First-principles data

compound, system, theory, remark, result
clean Ru(0001), "surface Ru atom (bonded to 9 Ru, and to C and W of the adsorbate; level with the adsorbate-free surface's top heavy atom; one of 2 alike) beside the adsorbed product of the step W(CO)5* → W(CO)4* + CO* (earlier: W(CO)6 dissociates at its bond to CO), surface coverage 0.99 nm⁻²", r2SCAN on r2SCAN+rVV10 geometries, the product may have lower forms, "Bader charge of Ru (ground state) -0.04 e; Bader charge of Ru (with the core hole, counting its charge) -0.33 e"
bare W(110) surface relative to amorphous TiO2 with 4.1 OH nm⁻², "initial uptake of tetrakis(dimethylamido)hafnium after the inhibitor (dimethylamino)trimethylsilane (100 Pa; a layer with a one-molecule gap in each cell wherever it stays), precursor pressure of 10 Pa", transition-state theory on optB88-vdW//r2SCAN+rVV10 (no better than guessing on published processes), "r2SCAN+rVV10 missed its lab check on sticking probabilities; first steps on ideal surfaces, not a film's selectivity; one patch of a glass that a learned potential made; the limits are for a further step that takes 1 s or no time; this approach missed its lab check on selectivity; uptake on TiO2 may be too low; uptake on W(110) may be too high", lower limit of log10 of the uptake rate on W(110) over that on TiO2 (350 °C) 0.0; upper limit of log10 of the uptake rate on W(110) over that on TiO2 (350 °C) 1.7
CuAu-I Ga0.5Al0.5As, "point defect Ru_i, ordered alloy", DD-RSH-CAM, -, "distance from the Ru atom to its nearest neighbour, Al (charge +2) 2.60 Å; distance from the Ru atom to its nearest neighbour, Al (charge +1) 2.57 Å; distance from the Ru atom to its nearest neighbour, Al (charge 0) 2.53 Å"
nitrided SiO2 on Si(001), Si atom (bonded to 4 O at 1.60 to 1.62 Å; 5.7 Å into the amorphous SiO2 from the interface) in a stack, r2SCAN ΔSCF on HSE06 geometries, atoms' shifts narrowly missed their lab check; one small model of the interface; the frozen core made Si's shifts 12% too large in test molecules; includes this model's interface dipole, core-level Si 2p binding-energy shift (relative to the mean line inside the Si) 4.24 eV